First-principles data

When LaIrAs in I41md (compare: mixture) is calculated with RPBE, the GGA-RPBE atomic volume is 22.84 Å3/atom and the formation energy computed using the RPBE functional is -0.988 eV per atom.

When Na2SiO3 in Cmc21 is calculated with HSE06, the computed direct band gap is 6.09 eV.

In experiments on Ge2Sb2Te5 (P-3m1), the formation enthalpy is -96.16 kJ/mol (layered tetradymite-like, 298 K, silver-saturated, extrapolated from 455-505 K, EMF of galvanic cells). We ran r2SCAN+rVV10 on trigonal GST-225 and found that its E_form is -0.08 eV per atom.

We ran PBE on yttrium metaborate in Ibam, #72 and found that its magnetic moment per atom is 0.00 Bohr magnetons per atom.

We ran r2SCAN+rVV10 on Ti₂Fe₃Sb₂ in R3m, #160 and found that its magnetic moment per atom is 0.00 Bohr magnetons per atom.

We ran r2SCAN+rVV10 on Cr₂CF₂ in P6₃mc, #186 and found that its maximum local moment m_max is 2.45 μ_B and its net magnetization is 0.00 T.

When CoFeVO4 in Imma is calculated with r2SCAN, the cell volume per atom is 10.3 Å3/atom.

We ran r2SCAN+U on marokite (CaMn₂O₄) and found that its E_form is -2.47 eV per atom.

When GdPd₂Cd₆ in R3̄, #148 is calculated with PBE, the maximum local moment m_max is 6.96 μ_B, the net magnetization is 0.44 T, the absolute value of the spin polarization at EF is 7 % and the min(E_non-FM) − EFM is 5 meV per magnetic atom.

We ran HSE06 on Tl₂Au₄S₃ in Pmmn, #59 and found that its E_form is -0.27 eV per atom.

When RaCaGe in Pnma, #62 is calculated with r2SCAN, the cell volume per atom is 35.1 Å3/atom.

We ran r2SCAN on Be₁₆Al₂Si₂C₁₁ in P3̄m1, #164 and found that its cell volume per atom is 7.8 Å3/atom.